{"formula": "reaction Ru(dmpd)2(g) + 7/3 H2O(g) → Ru(s) + 11/6 Hdmpd(g) + 7/6 CO2(g) + 7/3 H2(g)", "case": "Hdmpd: 2,4-dimethyl-1,3-pentadiene, dmpd: 2,4-dimethylpentadienyl", "xc": "ωB97M-V with measured sublimation enthalpies", "remark": "this method missed its lab check", "reaction enthalpy at 298 K [eV]": -0.39}
{"formula": "the reaction 3 Al(N(CH3)2)3(g) + 2 NiCp(NO)(g) + 9/2 H2(g) → Ni2Al3(s) + 2 CpH(g) + 3 HN(CH3)2(g) + 6 CH3NCH2(g) + 2 NH3(g) + 2 H2O(g)", "xc": "ωB97M-V with measured sublimation enthalpies and rev-vdW-DF2's formation energy of the solid", "remark": "this method missed its lab check", "reaction enthalpy at 298 K [eV]": -2.75}
{"formula": "reaction Ir(C2H4)2(acac)(g) + 7 H2O(g) → Ir(s) + 9 CO(g) + 29/2 H2(g)", "case": "acac: acetylacetonate", "xc": "ωB97M(2) with measured sublimation enthalpies", "remark": "the same calculation in ωB97M-V missed its lab check", "reaction enthalpy at 298 K [eV]": 10.41}
{"formula": "reaction TiF4(g) + 4 SiH2Cl2(g) → TiSi2(s) + 2 SiF2(g) + 8 HCl(g), per TiF4 consumed", "xc": "ωB97M-V with measured sublimation enthalpies and rev-vdW-DF2's formation energy of the solid", "remark": "this method missed its lab check", "reaction enthalpy at 298 K [eV]": 6.88}
{"formula": "the reaction Pt(CH3)3Cp(g) + (CH3)3CNH2(g) → Pt(s) + CH3C(CH2)NH2(g) + 9/2 C2H4(g)", "xc": "CCSD(T) with measured sublimation enthalpies", "reaction enthalpy at 298 K [eV]": 1.48}
{"formula": "reaction Ni(Me-amd)2(g) + 4 NH3(g) → Ni(s) + 8 HCN(g) + 11 H2(g)", "case": "Me-amd: N,N'-dimethylacetamidinate", "xc": "ωB97M(2) with measured sublimation enthalpies", "remark": "the same calculation in ωB97M-V missed its lab check", "reaction enthalpy at 298 K [eV]": 12.39}
{"formula": "reaction 1/3 [CuI]3(g) + 1/2 H2(g) → Cu(s) + HI(g)", "xc": "CCSD(T) with measured sublimation enthalpies", "reaction enthalpy at 298 K [eV]": 0.49}
{"formula": "reaction Sc(N(CH3)2)3(g) + 3/2 Si2Cl6(g) → ScSi(s) + 2 SiCl4(g) + 3 CH3NCH2(g) + H2(g) + HCl(g)", "xc": "ωB97M-V with measured sublimation enthalpies and rev-vdW-DF2's formation energy of the solid", "remark": "this method missed its lab check", "reaction enthalpy at 298 K [eV]": 2.68}
{"formula": "reaction MoOCl4(g) + 4 Al(CH3)3(g) → Mo(cr) + 4 Al(CH3)2Cl(g) + CO(g) + 3 CH4(g)", "xc": "ωB97M(2) with measured sublimation enthalpies", "remark": "the same calculation in ωB97M-V missed its lab check", "reaction enthalpy at 298 K [eV]": -5.43}
{"formula": "the reaction MoO2Cl2(g) + 5/2 SiH4(g) → MoSi2(s) + 1/2 SiCl4(g) + 3 H2(g) + 2 H2O(g)", "xc": "ωB97M(2) with measured sublimation enthalpies and rev-vdW-DF2's formation energy of the solid", "remark": "the same calculation in ωB97M-V missed its lab check", "reaction enthalpy at 298 K [eV]": -3.56}
{"formula": "the reaction 3 WOF4(g) + 3/2 CH3CH(CH3)OH(g) → W(s) + 2 WF6(g) + 9/2 CO(g) + 6 H2(g)", "xc": "ωB97M(2) with measured sublimation enthalpies", "remark": "the same calculation in ωB97M-V missed its lab check", "reaction enthalpy at 298 K [eV]": 7.95}
{"formula": "overall reaction 5 TiF4(g) + 32 SiHCl3(g) → Ti5Si3(s) + 9 SiCl4(g) + 20 SiCl3F(g) + 16 H2(g)", "xc": "ωB97M-V with measured sublimation enthalpies and rev-vdW-DF2's formation energy of the solid", "remark": "this method missed its lab check", "reaction enthalpy at 298 K [eV]": -7.82}
{"formula": "reaction Rh(acac)(cod)(g) + 22 HCOOH(g) → Rh(s) + 35 CO(g) + 41/2 H2(g) + 11 H2O(g)", "case": "acac: acetylacetonate, cod: 1,5-cyclooctadiene", "xc": "ωB97M(2) with measured sublimation enthalpies", "remark": "the same calculation in ωB97M-V missed its lab check", "reaction enthalpy at 298 K [eV]": 22.36}
{"formula": "net deposition reaction 2 AlH(CH3)2(gas) + RuO4(gas) = RuAl2(solid) + 4 CO(gas) + 7 H2(gas)", "xc": "ωB97M-V with measured sublimation enthalpies and rev-vdW-DF2's formation energy of the solid", "remark": "this method missed its lab check", "reaction enthalpy at 298 K [eV]": -5.89}
{"formula": "reaction Ni(dmap)2(g) + 3 Al(CH3)3(g) → NiAl(s) + 2 Al(dmap)(CH3)2(g) + 5 CH3(g)", "case": "dmap: 1-dimethylamino-2-propoxide", "xc": "ωB97M-V with measured sublimation enthalpies and rev-vdW-DF2's formation energy of the solid", "remark": "this method missed its lab check", "reaction enthalpy at 298 K [eV]": 3.02}